Calculated properties

PBEsol predicts that GaSi3C3N [Pm] has a theoretical band gap of 2.5 eV.

PBEsol predicts that rubidium hexachlorotitanate [No. 164] has a static dielectric constant of 10.